Simulation summary

formula & case & method & remark & lower limit of log_10[R$_{uptake}$(Ru(0001))/R$_{uptake}$(SiO$_{2}$)] at 150 °C & upper estimate of log10 of the uptake rate on Ru(0001) relative to SiO$_{2}$ at 150 °C \\
\hline
clean Ru(0001) compared with amorphous SiO$_{2}$ with an OH density of 4.1 nm⁻² & initial uptake of bis(acetylacetonato)dicarbonylruthenium with no inhibitor, precursor pressure at the surface 10 Pa & transition-state theory on rev-vdW-DF2//r²SCAN+rVV10 (no better than guessing on published processes) & this method missed its lab check on sticking probabilities; first steps on ideal surfaces, not a film's selectivity; one patch of a glass that a learned potential made; the limits are for a further step that takes 1 s or no time; the slab has a lower form; this approach missed its lab check on selectivity; uptake on Ru(0001) may be too high; uptake on SiO2 is rough & 6.8 & 12.8 \\